Calculated properties

## BaSrPd2P2 [#164], substitutional selenium on the phosphorus site, 1 out of 8
DFT (PBEsol) results
electronic density of states near the Fermi level (within about 0.4 eV): 0.539 states/eV per atom

## NbMo5 [#12], neutral molybdenum-on-niobium antisite, supercell size: 36 atoms
r2SCAN+SOC results
electronic density of states near the Fermi level (within about 0.4 eV): 0.534 states/eV per atom

## TiMnCo4 [#216], neutral titanium-on-manganese antisite, supercell size: 24 atoms
DFT (PBEsol) results
remark: doubtful
electronic density of states near the Fermi level (within about 0.4 eV): 1.223 states/eV per atom
spin polarisation near the Fermi level: -36.38 %
M_tot per cell: 24.73 Bohr magnetons
maximum site-projected spin moment: 3.337 Bohr magnetons

## YAu2Si2 [#139]
hybrid DFT (HSE06) results
electronic density of states near the Fermi level (within about 0.4 eV): 0.206 states/eV per atom

## YRhBC [#129], substitutional silicon on the carbon site, 1 out of 8
hybrid DFT (HSE06) results
electronic density of states near the Fermi level (within about 0.4 eV): 0.215 states/eV per atom

## MgZr9In2 [#123], neutral hydrogen interstitial, supercell size: 24 atoms
DFT (r2SCAN) results
electronic density of states near the Fermi level (within about 0.4 eV): 0.855 states/eV per atom

## Ba5Al5P [#187], substitutional strontium on the barium site (9-fold site), 1 out of 15
r2SCAN+SOC results
electronic density of states near the Fermi level (within about 0.4 eV): 0.356 states/eV per atom

## SnSTe [#5], neutral sulfur monovacancy (site 2 of 2), supercell size: 24 atoms
DFT (r2SCAN) results
electronic density of states near the Fermi level (within about 0.4 eV): 0.244 states/eV per atom